{"formula": "Pd₂AgCu₃", "sg": "P4/mmm", "case": "(101) surface, 8.5 Å thick layer", "xc": "DFT-PBEsol", "near-Fermi-level density of states (DOS, window half-width ≈ 0.2 eV) [states/eV per atom]": 0.373}
{"formula": "Sc₆IrCo₅", "sg": "Cmmm", "case": "(010) surface, 6.6 Å thick layer", "xc": "DFT-PBEsol", "near-Fermi-level density of states (DOS, window half-width ≈ 0.2 eV) [states/eV per atom]": 1.063, "largest on-site spin moment [Bohr magnetons]": 0.001}
{"formula": "MgY₅Sc₄", "sg": "P4/mmm", "xc": "WC", "near-Fermi-level density of states (DOS, window half-width ≈ 0.2 eV) [states/eV per atom]": 1.599}
{"formula": "RhCoPt2", "sg": "R-3m", "case": "(11-20) surface, 8.1 Å film", "xc": "BEEF-vdW", "near-Fermi-level density of states (DOS, window half-width ≈ 0.2 eV) [states/eV per atom]": 1.526, "spin polarization P close to the Fermi level [%]": -19.91, "largest on-site spin moment [Bohr magnetons]": 2.040}
{"formula": "SrGa₆", "sg": "P4/nbm", "case": "(101) surface, 9.5 Å thick layer", "xc": "HISS", "remark": "doubtful", "near-Fermi-level density of states (DOS, window half-width ≈ 0.2 eV) [states/eV per atom]": 0.289}
{"formula": "Sc₃AsTe", "sg": "P2₁/m", "case": "(100) surface, 19.2 Å thick layer", "xc": "r2SCAN+SOC", "near-Fermi-level density of states (DOS, window half-width ≈ 0.2 eV) [states/eV per atom]": 0.895}
{"formula": "BaMgAu₂Zn", "case": "(100) slab, ~9 Å thick, outermost Au replaced by Pd", "xc": "DFT (r2SCAN)", "near-Fermi-level density of states (DOS, window half-width ≈ 0.2 eV) [states/eV per atom]": 0.430}
{"formula": "TiVAl2", "sg": "P4/mmm", "case": "(110) surface, 5.8 Å film", "xc": "DFT-PBEsol", "near-Fermi-level density of states (DOS, window half-width ≈ 0.2 eV) [states/eV per atom]": 0.750, "spin polarization P close to the Fermi level [%]": -27.87, "largest on-site spin moment [Bohr magnetons]": 1.025}
{"formula": "Ti₆MoCo₅", "sg": "Cmmm", "case": "(010) surface, 18.8 Å thick layer", "xc": "vdW-DF-C09", "near-Fermi-level density of states (DOS, window half-width ≈ 0.2 eV) [states/eV per atom]": 0.833}
{"formula": "TaMoSe₄", "sg": "Pmma", "case": "two-dimensional (2D) nanosheet, 4 ML", "xc": "DFT-PBEsol", "near-Fermi-level density of states (DOS, window half-width ≈ 0.2 eV) [states/eV per atom]": 0.595}
{"formula": "InBi", "sg": "P4/nmm", "xc": "DFT (LDA)", "near-Fermi-level density of states (DOS, window half-width ≈ 0.2 eV) [states/eV per atom]": 0.297, "mean Fermi speed [10⁵ m/s]": 6.517}
{"formula": "NbRu₅Si₄", "sg": "P4/mmm", "case": "(110) surface, 6.2 Å thick layer", "xc": "hybrid DFT (HSE06)", "remark": "doubtful", "near-Fermi-level density of states (DOS, window half-width ≈ 0.2 eV) [states/eV per atom]": 0.334}
{"formula": "TaRh₅Ga₄", "sg": "P4/mmm", "case": "(110) surface, 8.3 Å thick layer", "xc": "HSEsol", "near-Fermi-level density of states (DOS, window half-width ≈ 0.2 eV) [states/eV per atom]": 0.323}
{"formula": "HfAs", "sg": "Cmcm", "case": "(001) surface, 10.9 Å thick layer", "xc": "HISS", "near-Fermi-level density of states (DOS, window half-width ≈ 0.2 eV) [states/eV per atom]": 0.288}
{"formula": "CrIr₃", "sg": "Pm3̄m", "xc": "DFT (r2SCAN)", "near-Fermi-level density of states (DOS, window half-width ≈ 0.2 eV) [states/eV per atom]": 0.671, "mean Fermi speed [10⁵ m/s]": 5.907, "spin polarization P close to the Fermi level [%]": 40.56, "largest on-site spin moment [Bohr magnetons]": 2.478}
{"formula": "Ca₂PtAu", "sg": "Amm2", "case": "(010) surface, 3.9 Å thick layer", "xc": "HSE12s", "remark": "doubtful", "near-Fermi-level density of states (DOS, window half-width ≈ 0.2 eV) [states/eV per atom]": 0.477}
{"formula": "FeNi2", "case": "(001) film, about 9 Å thick, with Pt for the outermost Fe", "xc": "DFT-PBEsol", "near-Fermi-level density of states (DOS, window half-width ≈ 0.2 eV) [states/eV per atom]": 1.013, "spin polarization P close to the Fermi level [%]": -51.29, "largest on-site spin moment [Bohr magnetons]": 2.762}
{"formula": "LuCuAl", "sg": "P6̄2m", "case": "(101̄0) surface, 12.1 Å thick layer", "xc": "DFT (r2SCAN)", "remark": "doubtful", "near-Fermi-level density of states (DOS, window half-width ≈ 0.2 eV) [states/eV per atom]": 0.543}
{"formula": "Ti₅In₄Al", "sg": "P4/mmm", "xc": "LDA+SOC", "near-Fermi-level density of states (DOS, window half-width ≈ 0.2 eV) [states/eV per atom]": 0.917}
{"formula": "CoO2", "sg": "R-3m", "case": "sheet, 1 layer", "xc": "DFT (r2SCAN)", "near-Fermi-level density of states (DOS, window half-width ≈ 0.2 eV) [states/eV per atom]": 0.640, "spin polarization P close to the Fermi level [%]": -99.97, "largest on-site spin moment [Bohr magnetons]": 0.710}
{"formula": "Pd3Zn2Al2", "sg": "R-3m", "case": "(0001) surface, 13.6 Å film", "xc": "DFT-PBEsol", "near-Fermi-level density of states (DOS, window half-width ≈ 0.2 eV) [states/eV per atom]": 0.348}
{"formula": "Sc4Ir2Si", "sg": "R-3m", "xc": "r2SCAN+SOC", "near-Fermi-level density of states (DOS, window half-width ≈ 0.2 eV) [states/eV per atom]": 0.396}
{"formula": "VCrFe", "sg": "P4/nmm", "case": "(100) surface, 5.7 Å thick layer", "xc": "DFT-PBEsol", "remark": "doubtful", "near-Fermi-level density of states (DOS, window half-width ≈ 0.2 eV) [states/eV per atom]": 1.256, "spin polarization P close to the Fermi level [%]": -16.96, "largest on-site spin moment [Bohr magnetons]": 2.353}
{"formula": "Fe₆PtPdNi₂", "sg": "P4mm", "xc": "hybrid DFT (HSE06)", "near-Fermi-level density of states (DOS, window half-width ≈ 0.2 eV) [states/eV per atom]": 0.308, "spin polarization P close to the Fermi level [%]": -31.28, "largest on-site spin moment [Bohr magnetons]": 3.501}